Si3Ge (P-4m2) with Pb on 1.04% of the Si sites (3.8×10²⁰ cm⁻³), ordered alloy, periodic array of neutral dopants, site beside 2 Si and 2 Ge, at the undoped r2SCAN lattice, site symmetry mm2; r2SCAN (remark: not checked against measurements; another form is close in energy, and other methods may prefer it); mean Pb nearest-neighbour bond length: 2.592 Å; shortest Pb nearest-neighbor distance: 2.575 Å; largest distance from Pb to a nearest neighbor: 2.609 Å; magnitude of the Pb off-centring from the lattice site: 0.00 Å; average nearest-neighbor distance of the replaced atom in the undoped crystal: 2.379 Å; average linear lattice strain if the cell were allowed to relax: 0.192 %
InGaZnO₄ (space group R3m) doped with 3.1×10²¹ cm⁻³ Pb on 25% of the In sites, fixed cell of the undoped crystal (r2SCAN), separate Ga and Zn layers, periodic neutral dopants, 3m site; r2SCAN (remark: not checked against measurements); mean Pb nearest-neighbour bond length: 2.295 Å; shortest Pb nearest-neighbor distance: 2.279 Å; largest distance from Pb to a nearest neighbor: 2.311 Å; magnitude of the Pb off-centring from the lattice site: 0.07 Å; average nearest-neighbor distance of the replaced atom in the undoped crystal: 2.188 Å